{"formula": "AuNbSbTe4", "sg": "R3m", "xc": "r²SCAN+rVV10", "E_form [eV atom⁻¹]": -0.20}
{"formula": "Ga2O9Sr2Ta2", "sg": "P-3m1, #164", "xc": "DFT-r2SCAN", "E_form [eV atom⁻¹]": -2.79}
{"formula": "ZrTiO3", "sg": "Cc", "xc": "r²SCAN+U", "E_form [eV atom⁻¹]": -3.28}
{"formula": "Sc2CrMoN5", "sg": "P3m1", "xc": "DFT-r2SCAN", "E_form [eV atom⁻¹]": -1.26}
{"formula": "AlNO2Si", "sg": "Cc, #9", "xc": "DFT-r2SCAN", "E_form [eV atom⁻¹]": -2.27}
{"formula": "Ba7O24Tc8", "sg": "Pm-3m, #221", "xc": "DFT-r2SCAN", "E_form [eV atom⁻¹]": -2.30}
{"formula": "O2Pd", "sg": "Pbcn, #60", "xc": "r²SCAN+U", "E_form [eV atom⁻¹]": -0.53}
{"formula": "Mg3O5Ta", "sg": "P2/c, #13", "xc": "DFT-r2SCAN", "E_form [eV atom⁻¹]": -2.91}
{"formula": "Pt2ScTi", "sg": "Cm, #8", "xc": "DFT-r2SCAN", "E_form [eV atom⁻¹]": -1.16}
{"formula": "As2Be2Mn2Te10Zn9", "sg": "P-4m2, #115", "xc": "r²SCAN+rVV10", "E_form [eV atom⁻¹]": -0.47}
{"formula": "Sb3Te7", "sg": "P1, #1", "xc": "r²SCAN+rVV10", "E_form [eV atom⁻¹]": -0.06}
{"formula": "LiCuZnMn3O8", "sg": "P213", "xc": "r²SCAN+U", "E_form [eV atom⁻¹]": -1.82}